amorphous In-Ga-Zn-O (In:Ga:Zn = 3:1:1), O atom (bonded to 1 In and 1 Ga; 2.86 Å from the defect) at an O vacancy (charge +2; the missing O was bonded to 4 In; nearest metals In at 2.2 Å, In at 2.5 Å, In at 2.6 Å, In at 2.7 Å and In at 3.1 Å) / r2SCAN (remark: such values missed their lab check; a learned potential made the glass) / ¹⁷O C_Q: 4.90 MHz / quadrupolar asymmetry parameter η_Q: 0.52
gaseous Te(NMe2)2, name: bis(dimethylamido)tellurium / binary-encounter-Bethe (BEB) theory on G0W0 levels//ωB97X-D3(BJ) (remark: this method missed its lab check) / maximum of the total ionization cross section σ_ion(E) for electron collisions: 23.0 Å²
α-Al2O3 (R-3c), Ge on Al's site next to Ge on Al's site, charge +1, spin 1/2, about C3 symmetry, nucleus: Al with 6 O at 1.83 to 2.01 Å, 3.7 Å from the atom with the most spin, mean of 3 alike / HSE06 (remark: this charge is never the stable one) / quadrupole coupling constant C_Q(²⁷Al): 2.69 MHz / electric field gradient asymmetry parameter: 0.57 / Voronoi spin population of the atom: 0.002 electrons / N_s↑ − N_s↓ in the atom's PAW sphere: 0.001 electrons / p-orbital spin population in the atom's PAW sphere: 0.001 electrons / integrated d spin density inside the atomic PAW sphere: 0.001 electrons
monoclinic ZrO2, complex of substitutional nitrogen on the oxygen site and substitutional yttrium on the zirconium site, charge +4, at a 3-fold site of O, C1 symmetry, local vibrational mode: the highest of 3, mainly a stretch of O-N / RPBE at r2SCAN's lattice (remark: its lab check passed, but had no case like this; the structure may be metastable in r2SCAN) / mode frequency (harmonic): 1296 cm-1
clean Mo(110), band of the bend of CH bonded to two C and two Mo (mixed with the C-C stretch of CH bonded to two C and two Mo; the highest in wavenumber of 5 such; one mode per cell) at the reacting site after the step C5H5* → C5H4* + H* (earlier: Cp is adsorbed alone), 1.1 nm² surface cell / PBEsol (remark: not checked against measurements; the product may have lower forms) / absolute IR intensity A per cell (E-field perpendicular to the surface): 0.7 km/mol
amorphous In-Ga-Zn oxide (In:Ga:Zn = 1:4:1), O atom (neighbours Ga at 1.89 Å (which has 5 O), Zn at 1.96 Å (4 O), In at 2.07 Å (5 O)), defect-free, quenched sample 3, 1 eV broadening, energy scale calibrated to ZnO's measured peak / r2SCAN with half a core hole (remark: not checked against measurements; a learned potential made the glass) / maximum cross-section σ_max of the 1st of 3 O K-edge absorption peaks: 1.13 Mb / X-ray absorption cross-section σ at the 2nd of 3 O K-edge peaks: 0.67 Mb / O K-edge XANES peak cross-section (peak 3 of 3): 0.69 Mb
a-HfO2 functionalized with OH at 6.7 groups/nm², C atom (bonded to 3 H and N) of intact adsorbed MeNH2, surface coverage 0.84 nm⁻² / r2SCAN ΔSCF on r2SCAN+rVV10 geometries (remark: not checked against measurements; one small patch, and a learned potential made the glass) / core-level C 1s binding-energy shift (relative to C bonded to 3 H and N in gaseous MeNH2): -0.78 eV / initial-state part of the C 1s shift (relative to C bonded to 3 H and N in gaseous MeNH2): 0.74 eV / final-state (screening) part of the C 1s shift (relative to C bonded to 3 H and N in gaseous MeNH2): -1.52 eV
reaction Ta(NH3)Cp(CO)* → Ta(NH2)Cp(CO)* + H* on N-terminated ε-TaN(10-11) / rev-vdW-DF2 (remark: the barrier may be too low, as DFT didn't follow the whole path) / net adsorbate charge at the transition state from Bader analysis: -1.28 e / zero-point energy contribution to the forward activation barrier: -0.20 eV
the gas-phase ligand exchange WO(CH3)F3 + Al(CH3)3 → WO(CH3)2F2 + Al(CH3)2F / transition-state theory with Eckart tunneling on ωB97M-V//ωB97X-D3(BJ) (ωB97X-V for some structures) (remark: not checked against measurements; overstated, as the saddle lies below the reactants) / log₁₀ of the rate coefficient in cm³ molecule⁻¹ s⁻¹ at 100 °C in the high-pressure limit: -9.7 / log₁₀ of the rate coefficient in cm³ molecule⁻¹ s⁻¹ at 200 °C in the high-pressure limit: -10.5 / log₁₀ of the rate coefficient in cm³ molecule⁻¹ s⁻¹ at 300 °C in the high-pressure limit: -11.3 / log₁₀ of the rate coefficient in cm³ molecule⁻¹ s⁻¹ at 400 °C in the high-pressure limit: -11.8
the reaction cyclo[C(CH3)CH2CH2CHCH]* → MeCpH* + H* on Rh(100), MeCpH: 1-methylcyclopentadiene / r2SCAN+rVV10//rev-vdW-DF2 (remark: the same calculation in rev-vdW-DF2 missed its lab check) / reaction barrier measured from the adsorbed reactant: 0.15 eV
Ge, complex of a substitutional arsenic impurity and a lattice vacancy, spin-polarized, total moment 0 μB at charge state -1 and 1 μB at charge state -2 / HSE06 (remark: the spin is unsure; depends on the cell's size) / charge-state transition level (-2/-1) referenced to the VBM: 0.40 eV / charge-state transition level (-2/-1) under the CBM: 0.39 eV
β-Si3N4(0001) with 6.0 OH/nm² and 6.0 NH/nm², band of the bend of OH bonded to Si (mixed with the antisymmetric Si-N stretch of NH bonded to two Si; Si-O stretch of OH bonded to Si; the higher in wavenumber of 2 such; one mode per cell) at the reacting site after the step O-H* + HfCl4 → O-HfCl3* + HCl, 1.5 nm² surface cell / HSE06-D3(BJ) (remark: such values missed their lab check in r2SCAN+rVV10; the product may have lower forms) / harmonic normal-mode frequency: 982 cm-1
CuAu-I ordered InGaAs2 (P-4m2), Sn on In's site next to a vacancy of Ga, In and Ga in alternate (001) planes (the real alloy is mostly random), charge -2, atom: Sn with 4 As at 2.59 to 2.65 Å, part of the defect / r2SCAN ΔSCF (remark: such values missed their lab check, which had only other elements; one k-point can split like atoms by about 0.3 eV) / Sn 3d core-level shift with respect to Sn_In in the +1 charge state: -0.76 eV / Sn 3d initial-state CLS vs. Sn_In (q = +1): -0.76 eV / Sn 3d XPS shift due to final-state effects (referenced to tin substituting for indium in the +1 charge state): 0.00 eV
a shorted capacitor of polar (Pca21) Hf0.5Zr0.5O2 (001) between Mo(110) electrodes, 8 cation planes thick, ordered alloy, bcc Mo strained to fit the film, abrupt single-domain model, polarization counted from cubic fluorite, with Nb in place of the metal of the electrode's first plane at its top interface, polarized toward the top interface / r2SCAN+rVV10 (remark: not checked against measurements) / polarisation perpendicular to the film for its central atomic structure at E = 0, relative to Fm-3m fluorite: 50.8 μC/cm2 / displacement field D in the middle of the film: 49.8 μC/cm2 / through-thickness strain in the middle of the film relative to bulk strained to the same in-plane lattice: -0.1 % / mean out-of-plane polar cation–anion off-centring in the bulk material: 0.29 Å
transition state of the gas-phase ligand exchange Cu(dmap)2 + AlCl3 → Cu(dmap)Cl + Al(dmap)Cl2, doublet path; dmap: 1-dimethylamino-2-propoxide / ωB97X-D3(BJ) / interatomic distance R(Cu-N) of the cleaving bond: 2.02 Å / Mayer bond order of the breaking Cu–N bond: 0.81 / interatomic distance R(Al-Cl) of the cleaving bond: 2.27 Å / Mayer bond order of the breaking Al–Cl bond: 0.62 / Cu-Cl distance (forming bond): 2.28 Å / BO_Mayer(Cu–Cl) of the forming bond: 0.66
reaction Co(Me-amd)2* → Co(CH3NC(CH3)NCH2)(Me-amd)* + H* on Co/Si-terminated CoSi(100) precovered with 20.5 Co per nm², 1.56 nm² cell, Me-amd: N,N'-dimethylacetamidinate / rev-vdW-DF2 (remark: this method missed its lab check on clean surfaces' barriers; the clean surface was searched harder than the layer; it binds differently on the clean surface) / transition-state energy relative to that on the clean surface, both referenced to the gas phase: -0.49 eV